Computed values

crystal & symmetry & case & functional & result \\
\hline
BaFe2Al9 & P6/mmm & (20-21) surface & DFT (r2SCAN) & WF 3.97 eV \\
Hf1 La2 Pd9 & P4/mmm & - & DFT (r2SCAN) & magnetization M 0.00 μ_B/atom \\
Hf5Sn3B & P63/mcm & - & r²SCAN, intrinsic part, bands filled at 300 K & r²SCAN intrinsic SHC for a spin current polarized along its flow direction 285 ħ/e S/cm; spin Hall conductivity σ$_{SH}$ from the r2SCAN meta-GGA -412 ħ/e S/cm \\
O12 Sb1 Sc6 & R$\bar{3}$ & - & DFT (r2SCAN) & magnetization M 0.05 μ_B/atom \\
F6 Li1 Ni1 Tl1 & P4$_{2}$nm & - & r²SCAN+U & calculated density 5.75 g/cm^3; energy above the lowest-energy combination of other phases 27 meV atom⁻¹ \\
Ga1 N2 Sc1 & Pna2$_{1}$ & wavelength: 248, thickness: 2000, diameter: 80, bias: 5, gap: HSE06, bands: hse06 & HSE06, with r²SCAN's spin-orbit correction & calculated photodiode band gap 4.55 eV \\
In1 Rh1 Sc2 & Fm$\bar{3}$m & - & r²SCAN+rVV10 & principal plasma energy ratio ħω_p,mid/ħω_p,max 1; solar absorptivity of a planar surface 46 %; T$_{vis}$ (daylight, 10 nm thick film) 50 %; Q$_{LSP}$ (−ε′/ε″) at 633 nm 0.00; reflectivity at 633 nm 26 %; ΔR between polarizations at 633 nm 0 points \\
Hg5O4Br2 & Ibam & - & DFT (r2SCAN) & calculated density 9.26 g/cm^3; energy above the lowest-energy combination of other phases -4 meV atom⁻¹; crystal binding energy relative to isolated atoms 1.94 eV/atom \\